* baddeleyite-type HfO2, Os_Hf defect, charge +3, spin 1/2, about C1 symmetry, nucleus: Os with 7 O at 1.83 to 2.16 Å, part of the defect and with the most spin: DD-PBE0 on HSE06 geometries net spin on the atom (in its Voronoi cell) 0.657 electrons
* 4H-SiC, Ti_Si-O_i complex, 4H polytype, charge -1, spin 1/2, on the quasi-cubic site of Si, about Cs symmetry, nucleus: Si with 4 C at 1.84 to 1.92 Å, 2.96 Å from the atom with the most spin: HSE06 (remark: this charge is never the stable one; sensitive to the k-mesh) net spin on the atom (in its Voronoi cell) 0.062 electrons, net p spin on the atom (in its PAW sphere) 0.004 electrons, net d spin on the atom (in its PAW sphere) 0.012 electrons
* c-Si, Se_Si-F_i complex, charge 0, spin 1/2, about Cs symmetry, nucleus: Si with 3 Si at 2.34 Å and 1 Se at 2.41 Å, 4.15 Å from the atom with the most spin: PBEsol on HSE06 geometries (remark: probably depends on the cell's size; sensitive to the k-mesh) net spin on the atom (in its Voronoi cell) 0.051 electrons